Simulation summary

## dicobalt hexacarbonyl tert-butylacetylene adsorbed on bare cubic TaN(100), distorted, molecular adsorbate, areal density 0.65 nm⁻²
r2SCAN+rVV10 results
remark: this method missed its lab check; a lower magnetic state wasn't used; partly dissociated, with a bond stretched by over 18%; the thin slab distorts; the surface is metastable, as it has a lower form
E_ads (negative for stable adsorption): -5.34 eV